We ran PBEsol on ZrRuSb [F-43m] and found that its rise of pressure for each kelvin at fixed volume and 300 K by PBEsol is 3.53 MPa/K and its absolute value of the change of pressure for each kelvin at fixed volume and 300 K by PBEsol is 3.53 MPa/K.
We ran PBEsol on zincblende BeO and found that its rise of pressure for each kelvin at fixed volume and 300 K by PBEsol is 3.01 MPa/K and its absolute value of the mean linear thermal expansion at 300 K by PBEsol is 4.8 10⁻⁶/K.
When orthorhombic NbWB2 [Amm2, No. 38] is calculated with PBEsol, the rise of pressure for each kelvin at fixed volume and 300 K by PBEsol is 4.87 MPa/K and the absolute value of the mean linear thermal expansion at 300 K by PBEsol is 5.2 10⁻⁶/K.
When tetragonal LaTcSi3 [I4mm, No. 107] is calculated with PBEsol, the rise of pressure for each kelvin at fixed volume and 300 K by PBEsol is 2.85 MPa/K.
When LaAg(CO3)2 [R3] is calculated with PBEsol, the rise of pressure for each kelvin at fixed volume and 300 K by PBEsol is 2.88 MPa/K.
When L12 HfAl3 is calculated with PBEsol, the rise of pressure for each kelvin at fixed volume and 300 K by PBEsol is 3.78 MPa/K.
We ran PBEsol on cubic NaB6 [Pm-3m, No. 221] and found that its rise of pressure for each kelvin at fixed volume and 300 K by PBEsol is 1.98 MPa/K.
We ran PBEsol on tetragonal MoBeB [I4_1md, No. 109] and found that its rise of pressure for each kelvin at fixed volume and 300 K by PBEsol is 4.98 MPa/K.
We ran PBEsol on cubic TaTc [Pm-3m, No. 221] and found that its rise of pressure for each kelvin at fixed volume and 300 K by PBEsol is 4.09 MPa/K and its absolute value of the mean linear thermal expansion at 300 K by PBEsol is 4.9 10⁻⁶/K.
We ran PBEsol on Ti2WAl [Fm-3m] and found that its rise of pressure for each kelvin at fixed volume and 300 K by PBEsol is 3.47 MPa/K.
When hexagonal ZrTaN2 [P6_3/mmc, No. 194] is calculated with PBEsol, the rise of pressure for each kelvin at fixed volume and 300 K by PBEsol is 5.39 MPa/K and the absolute value of the mean linear thermal expansion at 300 K by PBEsol is 5.9 10⁻⁶/K.
We ran PBEsol on hexagonal MoH2 [P6_3mc, No. 186] and found that its rise of pressure for each kelvin at fixed volume and 300 K by PBEsol is 3.22 MPa/K and its absolute value of the mean linear thermal expansion at 300 K by PBEsol is 5.3 10⁻⁶/K.
When hexagonal HfZr2S [P-6m2, No. 187] is calculated with PBEsol, the rise of pressure for each kelvin at fixed volume and 300 K by PBEsol is 2.98 MPa/K and the absolute value of the change of pressure for each kelvin at fixed volume and 300 K by PBEsol is 2.98 MPa/K.
We ran PBEsol on tetragonal PaOs2 [I-42d, No. 122] and found that its rise of pressure for each kelvin at fixed volume and 300 K by PBEsol is 5.66 MPa/K and its absolute value of the mean linear thermal expansion at 300 K by PBEsol is 7.5 10⁻⁶/K.
When hexagonal TaH2 [P6_3mc, No. 186] is calculated with PBEsol, the rise of pressure for each kelvin at fixed volume and 300 K by PBEsol is 2.93 MPa/K and the absolute value of the mean linear thermal expansion at 300 K by PBEsol is 5.4 10⁻⁶/K.
We ran PBEsol on Ti2CP [P63/mmc] and found that its rise of pressure for each kelvin at fixed volume and 300 K by PBEsol is 3.91 MPa/K.
We ran PBEsol on tetragonal CsBaOs4P4 [P4/mmm, No. 123] and found that its rise of pressure for each kelvin at fixed volume and 300 K by PBEsol is 1.98 MPa/K and its absolute value of the change of pressure for each kelvin at fixed volume and 300 K by PBEsol is 1.98 MPa/K.
When ThTcPO [P4/nmm] is calculated with PBEsol, the rise of pressure for each kelvin at fixed volume and 300 K by PBEsol is 3.46 MPa/K and the absolute value of the mean linear thermal expansion at 300 K by PBEsol is 7.0 10⁻⁶/K.
When hexagonal ZrO is calculated with PBEsol, the rise of pressure for each kelvin at fixed volume and 300 K by PBEsol is 4.06 MPa/K and the absolute value of the mean linear thermal expansion at 300 K by PBEsol is 6.5 10⁻⁶/K.
We ran PBEsol on ErAlWO6 [P312] and found that its rise of pressure for each kelvin at fixed volume and 300 K by PBEsol is 2.35 MPa/K and its spread of the thermal expansion among the three axes at 300 K by PBEsol is 1.3 10⁻⁶/K.